{"formula": "L11 PdAg", "xc": "DFT (r2SCAN)", "plasma energy ħω_p [eV]": 6.41, "r.m.s. Fermi speed [×10⁵ m/s]": 7.10, "ρλ [×10⁻¹⁶ Ω m²]": 9.52, "lowest free-carrier plasma energy [eV]": 5.95, "maximum plasma energy ħω_p [eV]": 6.64, "ρλ product along the best axis [×10⁻¹⁶ Ω m²]": 8.18}
{"formula": "Sr2AcNpN4", "sg": "P2/m, #10", "xc": "DFT (r2SCAN)", "heat of formation [eV atom⁻¹]": -1.22}